Computed values

1. amorphous InGaZnO4 (cooled at 270 K/ps), Ga atom (bonded to 4 O; 3.54 Å from the defect) at an O vacancy (charge +2; the missing O was bonded to 3 In and 1 Ga; nearest metals In at 2.2 Å, In at 2.3 Å, Ga at 2.3 Å, In at 2.7 Å and In at 3.4 Å): r2SCAN (remark: such values missed their lab check; a learned potential made the glass; the structure isn't a minimum in HSE06) ⁷¹Ga quadrupole coupling constant (C_Q) -17.3 MHz, quadrupole asymmetry parameter η 0.68